Computed values

## tetragonal CoNdAsO (P4/nmm)
r2SCAN results
Wulff shape elongation: 1
weighted surface energy γ̄ (Wulff shape): 0.97 J m⁻²
5 nm particle formation energy: -1.770 eV/atom
proportion of the equilibrium crystal habit covered by {001} faces: 0.0 %

## tetragonal Pa₃Ho₃Ce₂O₁₆ (P-4m2)
HSE06 results
remark: 4f levels left out
calculated min. direct gap: 3.56 eV

## hexagonal Fe₃Ta (P6₃/mmc), compare: mixture
PBEsol results
PBEsol equilibrium volume: 11.87 Å3/atom
E_form at the PBEsol level: -0.016 eV/atom
largest atomic magnetic moment calculated with the PBEsol functional: 0.87 Bohr magnetons

## cubic Ga₆Rb₃Ge₇As₄ (F-43m)
r²SCAN+rVV10 results
E_form: -0.26 eV/atom